Calculated properties

Formula & Space group & Case & Method & Remark & Lowest optical phonon at the zone centre (negative if imaginary) [cm⁻¹] \\
\hline
Al$_2$PAs & P3m1, No. 156 & - & MACE-MPA-0 (machine-learned potential) & - & 95.41 \\
hcp Re & - & - & PET-OMat-S (machine-learned potential) & - & 104.2 \\
TiZr$_2$NbN$_4$ & Cmmm, No. 65 & - & PET-MAD-S 1.6 (machine-learned potential) & - & -90.28 \\
CaCd$_2$As$_2$ & P$\bar{3}$m1, No. 164 & - & WC & - & 65.67 \\
HgMnAl4Se8 & F-43m & - & PET-OMat-S (machine-learned potential) & not the ground state & 54.88 \\
BaAlGe & P$\bar{6}$m2, No. 187 & ε$_{biax}$ = +0.75% in the (0001) plane & PBEsol & - & 44.75 \\
BN & P$\bar{6}$m2, No. 187 & ε$_{biax}$ = +3% in the (0001) plane, all other strains zero & r2SCAN+rVV10 & - & 58.51 \\
YGa$_2$N$_3$ & P$\bar{3}$m1, No. 164 & - & PBE & - & -164.6 \\
Cd$_4$HgTe$_5$ & Imm2, No. 44 & - & PBEsol & - & 22.70 \\
Li$_5$AlN$_2$Te & P4/mmm, No. 123 & - & PET-OMat-S (machine-learned potential) & - & 61.07 \\
InGa$_2$N$_2$Sb & Imm2, No. 44 & - & PET-OMat-S (machine-learned potential) & - & 60.35 \\
FeAlO$_3$ & R32, No. 155 & - & PBEsol & - & 208.5 \\
hcp Ni & P6$_3$/mmc, No. 194 & ε$_{biax}$ = -2.4% in the (11$\bar{2}$0) plane & r2SCAN & - & 111.6 \\
Ga$_3$PAs$_2$ & Cm, No. 8 & uniaxially strained by -1% along [010] & MACE-MPA-0 (machine-learned potential) & - & 69.67 \\
HfCoSi & F$\bar{4}$3m, No. 216 & - & PBEsol & - & 195.4 \\
PtNiAl$_3$ & P3m1, No. 156 & - & PBE & - & 140.9 \\